Simulation summary

Within DFT (PBEsol), NiCu5Sn2 [Amm2] is found to have a lowest q = 0 optical phonon frequency ν_opt (minus sign if imaginary) of 84.98 cm^-1, an EPC constant λ of 0.313 and an electron mean free path (EMFP) at 300 K of 10.48 nm.
AlBP2 [Pmn21] (+2.4% uniaxial strain parallel to [001]) was studied in mBJ, where its calculated bandgap energy equals 1.39 eV.
Within PET-MAD-S 1.6 (machine-learned potential), Zn4N2BrI [R-3m] is found to have a single-crystal elastic constant C44 of 9.38 GPa and an isotropic Poisson ratio (VRH) of 0.383.
Within r²SCAN+SOC, TiAgGa [Amm2] is found to have an E_form of -0.20 eV atom⁻¹.